Computed values

AuClTe₂ (Cmcm) was studied in r2SCAN meta-GGA (remark: doubtful), where its electronic density of states near the Fermi level (within about 0.2 eV) equals 0.078 states/eV per atom.
Within SCAN, Sr2RuTaO6 (P4/mmm) (-0.8% biaxial strain in the (001) plane) is found to have an electronic density of states near the Fermi level (within about 0.2 eV) of 0.179 states/eV per atom, a spin polarisation near the Fermi level of -80.21 % and a maximum spin magnetic moment on a single atom of 0.789 μB.
Within DFT (PBE), PdPtSi₂ (P2₁/m) (-1.2% uniaxial deformation along [001]) is found to have an electronic density of states near the Fermi level (within about 0.2 eV) of 0.235 states/eV per atom.
ReS₂Te₂V (P6̄m2) (+1.5% biaxial strain parallel to (0001)) was studied in rev-vdW-DF2, where its electronic density of states near the Fermi level (within about 0.2 eV) equals 0.754 states/eV per atom, its energy difference ΔE with respect to the unstrained lattice equals 4.436 meV per atom and its average of the two in-plane principal stresses (tension taken as positive) equals 2.044 GPa.